{"formula": "N-decorated O vacancy near the interface of amorphous HfO2 on amorphous InGa3Zn2O8", "case": "2.0 angstroms inside the HfO2 (amorphous) from interface 1", "xc": "DFT-r2SCAN", "remark": "one site in one model; includes a wider rearrangement of the stack; a lower structure may be missing; not checked against measurements", "binding energy (positive if bound) relative to a free N atom (charge +2 before and after) [eV]": 1.35, "binding energy (positive if bound) relative to a free N atom (Fermi level at the VBM of amorphous InGa3Zn2O8) [eV]": 5.85, "binding energy (positive if bound) relative to a free N atom (Fermi level at mid-gap of amorphous InGa3Zn2O8) [eV]": 4.14, "binding energy (positive if bound) relative to a free N atom (Fermi level at the CBM of amorphous InGa3Zn2O8) [eV]": 2.43}